| compound | symmetry | case | theory | remark | result |
|---|---|---|---|---|---|
| LuCuS₂ | P3m1 | free carriers (electrons) | HSE06 + SOC | - | S at carrier concentration 1e+18 cm⁻³ and T = 900 K -764 μV K⁻¹; S at carrier concentration 1e+19 cm⁻³ and T = 900 K -566 μV K⁻¹; S at carrier concentration 1e+20 cm⁻³ and T = 900 K -369 μV K⁻¹; S at carrier concentration 1e+21 cm⁻³ and T = 900 K -178 μV K⁻¹ |
| BaPtS₂ | Cmcm | free carriers (electrons) | HSE06 + SOC | - | S at carrier concentration 1e+18 cm⁻³ and T = 900 K -410 μV K⁻¹; S at carrier concentration 1e+19 cm⁻³ and T = 900 K -486 μV K⁻¹; S at carrier concentration 1e+20 cm⁻³ and T = 900 K -305 μV K⁻¹; S at carrier concentration 1e+21 cm⁻³ and T = 900 K -138 μV K⁻¹ |
| SrPtSi | P2₁3 | hole carriers | r²SCAN + SOC | The undoped crystal's own electrons and holes change the coefficient by 10 μV/K or more up to 10²¹ per cm³ at 300 K, up to 10²¹ at 600 K and up to 10²¹ at 900 K, and the second set's often at heavier doping and lower temperature too. Those values hang on the overlap, and on giving electrons and holes the same relaxation time. HSE06 gives these bands no gap | S at carrier concentration 1e+18 cm⁻³ and T = 900 K 21 μV K⁻¹; S at carrier concentration 1e+19 cm⁻³ and T = 900 K 21 μV K⁻¹; S at carrier concentration 1e+20 cm⁻³ and T = 900 K 21 μV K⁻¹; S at carrier concentration 1e+21 cm⁻³ and T = 900 K 22 μV K⁻¹ |
| CsNa₂BO₃ | Pmmn | hole carriers | r²SCAN + SOC | - | S at carrier concentration 1e+18 cm⁻³ and T = 900 K 829 μV K⁻¹; S at carrier concentration 1e+19 cm⁻³ and T = 900 K 630 μV K⁻¹; S at carrier concentration 1e+20 cm⁻³ and T = 900 K 432 μV K⁻¹; S at carrier concentration 1e+21 cm⁻³ and T = 900 K 232 μV K⁻¹ |
| ZnSc₂S₄ thiospinel | - | free carriers (electrons) | r²SCAN + SOC | The undoped crystal's own electrons and holes change the coefficient by 10 μV/K or more up to 10¹⁸ per cm³ at 900 K, and the second set's often at heavier doping and lower temperature too. Those values hang on the gap, and on giving electrons and holes the same relaxation time. r2SCAN usually makes a gap too narrow. HSE06 gives these bands a gap of 1.53 eV | S at carrier concentration 1e+18 cm⁻³ and T = 900 K -460 μV K⁻¹; S at carrier concentration 1e+19 cm⁻³ and T = 900 K -300 μV K⁻¹; S at carrier concentration 1e+20 cm⁻³ and T = 900 K -131 μV K⁻¹ |
| SrBiO3 | P21/c | electrons | r²SCAN + SOC | The undoped crystal's own electrons and holes change the coefficient by 10 μV/K or more up to 10¹⁸ per cm³ at 600 K and up to 10¹⁹ at 900 K, and the second set's often at heavier doping and lower temperature too. Those values hang on the gap, and on giving electrons and holes the same relaxation time. r2SCAN usually makes a gap too narrow. HSE06 gives these bands a gap of 1.06 eV | S at carrier concentration 1e+18 cm⁻³ and T = 900 K -186 μV K⁻¹; S at carrier concentration 1e+19 cm⁻³ and T = 900 K -333 μV K⁻¹; S at carrier concentration 1e+20 cm⁻³ and T = 900 K -216 μV K⁻¹; S at carrier concentration 1e+21 cm⁻³ and T = 900 K -97 μV K⁻¹ |
| YBi(BO₃)₂ | R-3 | hole carriers | HSE06 + SOC | - | S at carrier concentration 1e+18 cm⁻³ and T = 900 K 827 μV K⁻¹; S at carrier concentration 1e+19 cm⁻³ and T = 900 K 629 μV K⁻¹; S at carrier concentration 1e+20 cm⁻³ and T = 900 K 430 μV K⁻¹; S at carrier concentration 1e+21 cm⁻³ and T = 900 K 231 μV K⁻¹ |
| ordered Zr₀.₅Ti₀.₅O₂ | I4₁/a | hole carriers | r²SCAN + SOC | - | S at carrier concentration 1e+18 cm⁻³ and T = 900 K 841 μV K⁻¹; S at carrier concentration 1e+19 cm⁻³ and T = 900 K 643 μV K⁻¹; S at carrier concentration 1e+20 cm⁻³ and T = 900 K 445 μV K⁻¹; S at carrier concentration 1e+21 cm⁻³ and T = 900 K 252 μV K⁻¹ |
| Ba(ClO₄)₂·3H₂O | P6₃/m | hole carriers | HSE06 + SOC | The holes are so heavy that they may hop rather than move in bands, which the calculation assumes | S at carrier concentration 1e+18 cm⁻³ and T = 900 K 853 μV K⁻¹; S at carrier concentration 1e+19 cm⁻³ and T = 900 K 655 μV K⁻¹; S at carrier concentration 1e+20 cm⁻³ and T = 900 K 456 μV K⁻¹; S at carrier concentration 1e+21 cm⁻³ and T = 900 K 256 μV K⁻¹ |
| Sc₂TiO₅ | Cmcm | free carriers (electrons) | HSE06 + SOC | - | S at carrier concentration 1e+18 cm⁻³ and T = 900 K -856 μV K⁻¹; S at carrier concentration 1e+19 cm⁻³ and T = 900 K -657 μV K⁻¹; S at carrier concentration 1e+20 cm⁻³ and T = 900 K -459 μV K⁻¹; S at carrier concentration 1e+21 cm⁻³ and T = 900 K -259 μV K⁻¹ |
| ZnSnAsP | R3m | hole carriers | r²SCAN + SOC | The undoped crystal's own electrons and holes change the coefficient by 10 μV/K or more up to 10¹⁹ per cm³ at 600 K and up to 10¹⁹ at 900 K, and the second set's often at heavier doping and lower temperature too. Those values, of which some even have their sign reversed, hang on the gap, and on giving electrons and holes the same relaxation time. r2SCAN usually makes a gap too narrow. HSE06 gives these bands a gap of 0.57 eV | S at carrier concentration 1e+18 cm⁻³ and T = 900 K -112 μV K⁻¹; S at carrier concentration 1e+19 cm⁻³ and T = 900 K 76 μV K⁻¹; S at carrier concentration 1e+20 cm⁻³ and T = 900 K 231 μV K⁻¹; S at carrier concentration 1e+21 cm⁻³ and T = 900 K 86 μV K⁻¹ |
| YAgTe2 | P-421m | electrons | r²SCAN + SOC | The undoped crystal's own electrons and holes change the coefficient by 10 μV/K or more up to 10¹⁸ per cm³ at 900 K, and the second set's often at heavier doping and lower temperature too. Those values hang on the gap, and on giving electrons and holes the same relaxation time. r2SCAN usually makes a gap too narrow. HSE06 gives these bands a gap of 1.38 eV | S at carrier concentration 1e+18 cm⁻³ and T = 900 K -654 μV K⁻¹; S at carrier concentration 1e+19 cm⁻³ and T = 900 K -486 μV K⁻¹; S at carrier concentration 1e+20 cm⁻³ and T = 900 K -298 μV K⁻¹; S at carrier concentration 1e+21 cm⁻³ and T = 900 K -143 μV K⁻¹ |
| RbAuCl₄ | C2/c | free carriers (electrons) | r²SCAN + SOC | The electrons are so heavy that they may hop rather than move in bands, which the calculation assumes | S at carrier concentration 1e+18 cm⁻³ and T = 900 K -806 μV K⁻¹; S at carrier concentration 1e+19 cm⁻³ and T = 900 K -607 μV K⁻¹; S at carrier concentration 1e+20 cm⁻³ and T = 900 K -408 μV K⁻¹; S at carrier concentration 1e+21 cm⁻³ and T = 900 K -203 μV K⁻¹ |
| KAuSe | Cmcm | free carriers (electrons) | HSE06 + SOC | - | S at carrier concentration 1e+18 cm⁻³ and T = 900 K -601 μV K⁻¹; S at carrier concentration 1e+19 cm⁻³ and T = 900 K -404 μV K⁻¹; S at carrier concentration 1e+20 cm⁻³ and T = 900 K -218 μV K⁻¹; S at carrier concentration 1e+21 cm⁻³ and T = 900 K -108 μV K⁻¹ |
| ZnBe₂Te₃ | Cc | hole carriers | HSE06 + SOC | - | S at carrier concentration 1e+18 cm⁻³ and T = 900 K 597 μV K⁻¹; S at carrier concentration 1e+19 cm⁻³ and T = 900 K 400 μV K⁻¹; S at carrier concentration 1e+20 cm⁻³ and T = 900 K 213 μV K⁻¹; S at carrier concentration 1e+21 cm⁻³ and T = 900 K 79 μV K⁻¹ |
| BeSe | P4₂/mnm | free carriers (electrons) | r²SCAN + SOC | - | S at carrier concentration 1e+18 cm⁻³ and T = 900 K -598 μV K⁻¹; S at carrier concentration 1e+19 cm⁻³ and T = 900 K -400 μV K⁻¹; S at carrier concentration 1e+20 cm⁻³ and T = 900 K -212 μV K⁻¹; S at carrier concentration 1e+21 cm⁻³ and T = 900 K -93 μV K⁻¹ |